Simulation summary

At the ωB97M(2)//PBE0-D3(BJ) level, the gas-phase reaction In(OEt)3 + NH3 → In(NH2)(OEt)2 + EtOH (remark: not checked against measurements; the saddle lies below the separated products; the reactants first form a complex; the barrier from the reactants' complex may be much higher) shows an activation enthalpy at 298 K (one step, from separated reactants) of -37.9 kJ/mol. At the r²SCAN+rVV10 level, SiH3(NEt2) adsorbed on amorphous HfO2 with 6.7 OH per nm² (coverage 0.84 per nm², intact) (remark: one small patch, and a learned potential made the glass) shows a deformation energy of the surface of 0.28 eV, a deformation energy of the adsorbate of 0.23 eV, an interaction energy of the deformed adsorbate and surface of -1.64 eV and a nonlocal dispersion term of the adsorption energy of -0.67 eV. According to rev-vdW-DF2//r²SCAN+rVV10, MoO2Cl2 adsorbed on a full inhibitor layer of (dimethylamino)trimethylsilane (bound by SiMe3(NMe2) + H* → SiC3H9* + C2H7N; 2.5 per nm²) on OH-terminated α-cristobalite SiO2(101) (single silanols, 4.9 OH/nm²) (1.63 nm² cell) (remark: not checked against measurements) has a molecular adsorption energy (negative if bound) of -0.30 eV. At the unimolecular rate theory on PBE0-D3(BJ) level, gaseous HfCl4 (10 Pa in 100 Pa of N2) (remark: the same calculation in ωB97M-V missed its lab check on main-group rates) shows a log10 of an upper bound on the total one-step unimolecular decomposition rate in s⁻¹ (100 °C) of -52.5, a log10 of an upper bound on the total one-step unimolecular decomposition rate in s⁻¹ (200 °C) of -37.8, a log10 of an upper bound on the total one-step unimolecular decomposition rate in s⁻¹ (300 °C) of -28.4 and a log10 of an upper bound on the total one-step unimolecular decomposition rate in s⁻¹ (400 °C) of -21.8. At the PBE0-D3(BJ) level, the gas-phase reaction Al(CH3CH(CH2)CH3)2Cl → Al(CH3CH(CH2)CH3)Cl + CH3CH(CH2)CH3 (remark: not checked against measurements) shows a reaction enthalpy at 298 K of 311.5 kJ/mol and a reaction entropy at 298 K and 1 bar of 199 J/(mol K). At the PBE0-D3(BJ)//ωB97X-D3(BJ) level, the gas-phase dissociative ionization e⁻ + SiH2MeCl → SiH2Cl⁺ + CH3 + 2 e⁻ (remark: not checked against measurements) shows a thermochemical threshold energy at 0 K of 11.72 eV. According to rev-vdW-DF2, solid Fe(C4H6)(CO)3 (C4H6 has SMILES C=CC=C) (molecular crystal, space group P212121) (remark: this method missed its lab check on differences between like compounds) has a change in zero-point energy on sublimation of -3.1 kJ/mol. According to r²SCAN+rVV10, a rearranged form of bare C54-TiSi2(001) (1.57 nm² cell) has a work function of 4.50 eV. According to PBEsol (partly with r²SCAN force constants) + T-matrix and Boltzmann transport, Sn on Ga's site in zinc-blende GaSb in F-43m (charge +1, no free-carrier scattering, 1e20 defects/cm³) (remark: the same calculation in r2SCAN missed its lab check on dopants that give free carriers; the host's gap nearly or wholly closes in this functional) has a lattice thermal conductivity at 300 K (with only the defect's mass change) of 25.2 W/(m K). According to DD-PBE0, substitutional N on the O site in amorphous Ga-Zn-O (Ga:Zn = 1:1) (at an O site originally bonded to Ga at 1.84 Å, Ga at 1.89 Å, Zn at 1.91 Å) (remark: a learned potential made the glass; not checked against measurements, and a related check on crystals missed; one site in one model) has a reaction energy of filling the O vacancy (negative if favourable) (from ½N2, charge 0 when empty and -1 when filled, Fermi level at the conduction band minimum) of -1.16 eV and a reaction energy of filling the O vacancy (negative if favourable) (from ½N2, charge +2 when empty and -1 when filled, Fermi level at the conduction band minimum) of -3.59 eV. According to transition-state theory on optB88-vdW//r²SCAN+rVV10, H2O adsorbed on a full inhibitor layer of bis(dimethylamino)dimethylsilane (bound by SiMe2(NMe2)2 → SiC4H12N* + C2H6N*; 1.3 per nm²) on W(110) (clean surface) (1.48 nm² cell, gas at 10 Pa) (remark: r2SCAN+rVV10 missed its lab check on layers' densities and losses) has a log10 of the equilibrium fractional coverage by the intact molecule, ignoring reactions (250 °C) of -10.4. At the r²SCAN on HSE06 geometries level, the As(O) defect in monoclinic Ga2O3 (charge +2, spin 1/2, on the O site with 3 Ga at a mean 1.91 Å, about C1 symmetry, nucleus: Ga with 3 O at 1.80 to 1.84 Å and 1 As at 2.31 Å, 2.31 Å from the atom with the most spin) (remark: this charge is never the stable one; the isotropic part lacks core polarization; in a test radical the isotropic part was over 25% off the all-electron value) shows an isotropic ⁶⁹Ga hyperfine coupling a of -53.1 MHz and an axial ⁶⁹Ga hyperfine coupling b (A∥ = a + 2b) of 1.72 MHz. At the transition-state theory on HSE06-D3(BJ)//r²SCAN+rVV10 level, the reaction CF3C2H4SH → C3H4F3S* + H* (by S-H scission) on amorphous Al2O3 surface with an OH density of 7.2 nm⁻² (1.11 nm² cell, gas at 10 Pa) (remark: r2SCAN+rVV10 missed its lab check on sticking probabilities; a lower path may exist; one patch of a glass that a learned potential made; the product can fall back, so it assumes a further step that takes 1 s; the slab has a lower form; with estimated vibrations) shows a log10 of the net rate per site in s⁻¹, ignoring competing reactions (150 °C) of -9.6, a log10 of the net rate per site in s⁻¹, ignoring competing reactions (250 °C) of -10.6, a log10 of the net rate per site in s⁻¹, ignoring competing reactions (350 °C) of -11.3 and a log10 of the net rate per site in s⁻¹, ignoring competing reactions (450 °C) of -11.8. At the r2SCAN level, a Ga atom (bonded to 4 O; 3.65 Å from the defect) at an O vacancy (charge 0; the missing O was bonded to 2 In, 1 Ga and 1 Zn; nearest metals Ga at 2.0 Å, Zn at 2.5 Å, In at 2.6 Å, In at 2.9 Å and Zn at 3.3 Å) in amorphous InGaZnO4 of low density (4.75 g/cm³) (remark: not checked against measurements; a learned potential made the glass; with the core hole its sign may differ) shows an initial-state Ga 1s binding-energy shift (relative to its element's mean in the defect-free film) of -0.05 eV and an initial-state Ga 1s binding-energy shift (relative to the same atom without the defect) of -0.07 eV. At the r²SCAN-D4//ωB97X-D3(BJ) level, the gas-phase dissociative ionization e⁻ + W(NtBu)2 → W(NtBu)⁺ + NtBu + 2 e⁻ (remark: not checked against measurements) shows a thermochemical threshold energy at 0 K of 11.74 eV. At the rev-vdW-DF2 level, the elementary step cyclo[C(CCH)CHCH(O)CHCHCH]* + O* -> cyclo[C(CC)CHCH(O)CHCHCH]* + OH* on the Mo(111) surface shows a C-H distance in the transition state (breaking bond) of 1.43 Å, a H-O distance in the transition state (forming bond) of 1.37 Å, a magnitude of the transition state's imaginary frequency (rigid slab) of 1417 cm-1, a net Bader charge on the adsorbate in the transition state of -3.47 e and a zero-point correction to the forward barrier of -0.13 eV. According to r²SCAN on r²SCAN+rVV10 geometries, a slab model of the orthorhombic Pca21 Hf0.5Zr0.5O2 (001) surface (free-standing, 6 cation layers) (polar axis c, Hf and Zr in alternate planes, 1×2 cell, with 2 × (OH⁻ added on the positive face and H⁺ added on the negative face) per 53 Å² cell) (remark: not checked against measurements) has a surface energy (mean of both faces, relative to the crystal and free H2O at 0 K) of 1.19 J/m², an energy relative to the bulk monoclinic (P21/c) phase and free H2O at 0 K of 382.2 meV per cation and an energy of the crystal that it was cut from relative to the bulk monoclinic (P21/c) phase of 55.3 meV per cation. At the RPBE on r²SCAN geometries level, a knocked-on nitrogen atom in AlN in #186 (wurtzite structure, bonded to 4 Al, 192-atom cell at 0 K, kicked about 3° off [11-20], 38° from pointing at a bonded neighbour, on a line that passes 0.2 Å from the N atom 3.1 Å ahead, one trajectory after a recoil of 20.6 eV) (remark: not checked against measurements) shows an energy stored in the relaxed damage of 8.81 eV. According to HSE06 on r²SCAN geometries, an O vacancy (charge +1; the missing O was bonded to 3 Ga; nearest metals Ga at 1.6 Å, Ga at 2.0 Å, Ga at 2.1 Å, Zn at 3.1 Å and Ga at 3.1 Å) in amorphous Ga-Zn-O with Ga:Zn = 5:1 (remark: not checked against measurements; a learned potential made the glass; this form is never the stable one in HSE06) has a standard deviation of the whole ESR pattern from In, Ga and H hyperfine splittings of 131.7 mT, a standard deviation of the whole ESR pattern from In, Ga and H hyperfine splittings (without the nucleus that adds most) of 6.9 mT and a participation ratio of the spin (as a share of a cell of about 170 atoms) of 0.024. According to RPBE ΔSCF on r²SCAN+rVV10 geometries, a C atom (bonded to 3 H and C; one of 2 alike) of intact adsorbed iPrOH on clean (110)-oriented RuAl surface (coverage 1.00 per nm²) (remark: not checked against measurements) has a core-level C 1s binding-energy shift (relative to C bonded to 3 H and C in gaseous iPrOH, after adding the adsorbate-free surface's work function) of -1.15 eV. According to rev-vdW-DF2, atomic Ru adsorbed on Ru(0001) precovered with 5.9 CO per nm² (1.02 nm² cell) has a shortest bond from adsorbate Ru to surface Ru of 2.33 Å. According to RPBE//rev-vdW-DF2, the reaction EtCpH* → (EtCp)* + H* on Rh(111) (EtCpH: 1-ethylcyclopentadiene) (remark: not checked against measurements) has a reaction energy (each species adsorbed separately) of -0.53 eV. According to PBEsol, Cu-site S at the symmetric tilt grain boundary with (112) boundary plane and [1-10] tilt axis in θ-CuAl2 (one solute atom per 0.83 nm²) (remark: not checked against measurements; the fracture surfaces are metastable) has a Rice-Wang change in the work of separation per solute atom (negative if embrittling) (solute at its most stable site on either fracture surface) of -2.47 eV. At the r²SCAN on a learned potential's geometries level, an additional Cl atom in a-Ti37Al27C36 (mean over cells) (remark: a learned potential made the glass; too high, as those sites weren't relaxed in DFT) shows a median energy of its other sites above the most stable of 2.22 eV.